Formula & Case & Functional & Remark & Net Si growth per cycle (100 °C) [atoms/nm²] & Net Ti growth per cycle (100 °C) [atoms/nm²] & Net Si growth per cycle (200 °C) [atoms/nm²] & Net Ti growth per cycle (200 °C) [atoms/nm²] & Net Si growth per cycle (300 °C) [atoms/nm²] & Net Ti growth per cycle (300 °C) [atoms/nm²] \\
\hline
thermal ALD of TiSi2 on Si/Ti-terminated C54-TiSi2(131) (axes a < b < c) from Ti(C6H6)2, then SiH2Cl2 & doses: 10 Pa for 2 s then 100 Pa for 10 s, with 5 s purges & a mean-field microkinetic model on RPBE//rev-vdW-DF2 (worse than guessing on published processes) & this model missed its lab check; the model has no sink for the precursor's carbon, so any that stays limits growth; saturation is unsure, as dense layers rebuild the surface; no growth of TiSi2; that may be false, as this functional puts deposition too far uphill & 0.00 & 0.00 & 0.00 & 0.00 & 0.00 & 0.00 \\